DFT results

[r²SCAN] Na2Li2B2O5 (space group #63): electron effective mass = 0.57 m_e
[r2SCAN+rVV10] BaMgBiSb (space group #139): volume = 32.9 Å³/atom
[r²SCAN] KCu4Sb2 (space group #166): field gradient Vzz (K) = -1.16 ×10²¹ V/m², field gradient's asymmetry (K) = 0.00, quadrupole coupling size (K) = 1.69 MHz, highest NQR line (K) = 0.844 MHz, field gradient Vzz (Sb) = -6.19 ×10²¹ V/m², field gradient's asymmetry (Sb) = 0.00
[r2SCAN shifted to the HSE06 gap] pyrochlore yttrium dititanate (space group #227): onset of direct absorption at 10 per μm = 4.76 eV, direct absorption at 589 nm = 0.00 per μm, efficiency of an ideal solar cell 0.5 μm thick by direct absorption = 0.0 %